Computed values

## underdense amorphous InGaZnO4 of density 5.24 g/cm³, O atom (bonded to 2 In, 1 Ga and 1 Zn at 1.85 to 2.38 Å), defect-free, quenched sample 5
r2SCAN with semicore states results
remark: such values missed their lab check; a learned potential made the glass
quadrupole coupling C_Q of ¹⁷O: 4.13 MHz